a polar o-phase (Pca21) HfO2 (001) film with 6 layers of metal ions and vacuum on both sides (c as the polar axis, per 1×2 cell of area 52 Å²: 1 Mg replacing Hf in the innermost layers, 1 O missing, negative surface decorated with 2 H⁺ and positive surface with as many OH⁻) was studied in r²SCAN+rVV10 (remark: not checked against measurements; the doped film is only metastable), where its solution energy (taking up rock-salt MgO and giving off monoclinic HfO2) equals 0.926 eV per Mg.